Calculated properties

## Tl3LaNp2S6 (C2/m)
r2SCAN+rVV10 results
effective mass of electrons normal to the (100) plane: 1.6 m_e
electron effective mass m$_e$* along the b direction: 1.8 m_e
electron mass parallel to the c-axis: 3.1 m_e

## cubic MoCr (Pm-3m)
r2SCAN results
bulk modulus B: 225 GPa

## MnCuZn4 (P4/mmm)
r2SCAN results
Cu quadrupolar coupling magnitude: 8.81 MHz
highest zero-field quadrupole resonance frequency of the Cu nuclei: 4.41 MHz

## tetragonal Sc$_2$IrPt$_3$Si$_4$ (P-4m2)
r2SCAN results
average interband contribution to Im(ε) in the 800–2500 nm range: 17

## tetragonal ordered MgGa$_{0.8}$Al$_{0.2}$ (P4/mmm)
r2SCAN results
imaginary part of the interband dielectric function at 3 eV: 9.0
imaginary part of the interband dielectric function at 5 eV: 2.0

## monoclinic BaCoF$_5$ (C2/m)
r2SCAN+U results
5p orbital population per Ba atom (occupied states): 6.0
Ba 5p-band center vs. VBM (occupied states): -9.10 eV
3d orbital population per Co atom (occupied states): 6.6
Co 3d-band center vs. VBM (occupied states): -4.42 eV
2p orbital population per F atom (occupied states): 5.7
F 2p-band center vs. VBM (occupied states): -2.09 eV

## monoclinic Pd$_5$Au$_2$Zn$_2$ (C2/m)
r2SCAN results
V$_{zz}$(Zn): -1.33 ×10²¹ V/m²
asymmetry parameter η of the Zn EFG tensor: 0.75
Zn quadrupolar coupling magnitude: 3.91 MHz
highest zero-field quadrupole resonance frequency of the Zn nuclei: 1.08 MHz

## monoclinic TlHP$_2$O$_7$ (P2$_1$/c)
r2SCAN shifted to the HSE06 gap results
refractive index extrapolated to infinite wavelength: 1.69
electronic contribution to the dielectric constant: 2.87
refractive index n (λ = 589 nm): 1.72
optical anisotropy Δn in the long-wavelength limit: 0.054
birefringence at a wavelength of 589 nm: 0.058
V-number: 33

## tetragonal Bi$_2$AmO$_4$I (P4/mmm)
r2SCAN results
m$_e$*: 0.24 m_e

## tetragonal Ba$_2$Rh$_3$PtSb$_4$ (P-4m2)
r2SCAN results
absorption cross section per unit volume of a small sphere in water from 400 to 700 nm: 27 μm²/μm³
absorption cross section per unit volume of a small sphere in water from 700 to 1350 nm: 8.5 μm²/μm³

## tetragonal MgNbRh$_2$ (I4/mmm)
r2SCAN results
volume per atom: 15.3 Å³/atom

## AcOsSi2 (P21/m)
r2SCAN results
NN Os–Si separation: 2.43 angstrom
NN Ac–Si separation: 3.09 angstrom

## monoclinic rhodium pentafluoride (RhF$_5$) (C2/c)
HSE06 results
computed electronic band gap: 1.74 eV

## orthorhombic FeNiB$_2$ (Amm2)
r2SCAN results
shortest B–B bond length: 1.81 angstrom
NN Fe–B separation: 2.11 angstrom
NN Ni–B separation: 2.11 angstrom

## tetragonal CeOsSi (P4/nmm)
r2SCAN results
mean Bader effective charge Q$_B$ of Ce: 1.26 e
mean Bader effective charge Q$_B$ of Os: -1.33 e
mean Bader effective charge Q$_B$ of Si: 0.07 e

## tetragonal GaPH$_4$Cl$_4$ (I4$_1$/a)
r2SCAN+rVV10 results
volume per atom: 19.8 Å³/atom

## Tb-AV-22 (K3TbSi3O8(OH)2)
r2SCAN results
formation energy per atom: -2.69 eV/atom

## tetragonal AgGaSn$_2$ (P4/mmm)
r2SCAN results
5s orbital population per Sn atom (occupied states): 1.6
mean energy of the filled tin 5s states measured from the Fermi level: -6.73 eV
5p orbital population per Sn atom (occupied states): 2.5
mean energy of the filled tin 5p states measured from the Fermi level: -3.52 eV

## OsO4 (C2/c)
r2SCAN+rVV10 results
cohesive energy E$_c$ including the spin-orbit interaction: 4.95 eV/atom

## rhombohedral InAlO$_3$ (R-3)
r2SCAN results
formation energy per atom: -2.52 eV/atom

## tetragonal ordered Mg$_{0.75}$Zn$_{0.25}$Au (P4/mmm)
r2SCAN results
density of states at the Fermi energy: 0.25 per eV per atom

## Ru2InP (Pmmn)
r2SCAN results
formation energy per atom: -0.45 eV/atom

## trigonal CdInPuCl$_6$ (P-31c)
r2SCAN+rVV10 results
computed minimum vertical gap between the valence and conduction bands: 1.10 eV
computed E$_g$^SOC: 0.95 eV

## tetragonal Ca$_5$Si$_2$P (I4/mcm)
r2SCAN results
d ln M/d ln V: -0.17
inverse volume compressibility: 44.9 GPa

## tetragonal Hf$_5$MnFe$_4$ (P4/mmm)
r2SCAN + SOC results
μ$_{orb}$ of Mn (spins ∥ c): -0.037 Bohr magnetons
orbital moment μ$_L$ of Mn for spins parallel to the a axis: -0.030 Bohr magnetons

## K2ScCrSe4 (P2/m)
HSE06 results
computed electronic band gap: 1.77 eV

## Ca2Mg2NiAs3 (P63/mmc)
HSE06 results
magnitude of the largest Ni magnetic moment within atomic spheres: 0.53 Bohr magnetons

## Nb2MnPd (P4/mmm)
r2SCAN results
net magnetization: 0.00 μB/atom

## orthorhombic YRh$_5$Sb$_2$ (Immm)
r2SCAN results
reflectivity at 450 nm: 52 %
reflectivity at 550 nm: 63 %
reflectivity at 633 nm: 62 %
reflectivity at 650 nm: 61 %

## monoclinic TlIn$_2$CrBr$_6$ (P2$_1$/c)
r2SCAN+U+rVV10 results
spin splitting between the valence band edges: 0.08 eV
width of the fully spin-polarized energy window above the CBM: 1.32 eV

## orthorhombic Li$_2$MgHgF$_8$ (Cmmm)
r2SCAN results
average Bader volume per Li atom: 3.0 Å³
average Bader volume per Mg atom: 4.5 Å³
average Bader volume per Hg atom: 14.2 Å³
average Bader volume per F atom: 14.2 Å³

## monoclinic NaMnInBr$_4$ (P2$_1$/m)
r2SCAN+U+rVV10 results
mean Bader effective charge Q$_B$ of Na: 0.89 e
mean Bader effective charge Q$_B$ of Mn: 1.28 e
mean Bader effective charge Q$_B$ of In: 0.77 e
mean Bader effective charge Q$_B$ of Br: -0.73 e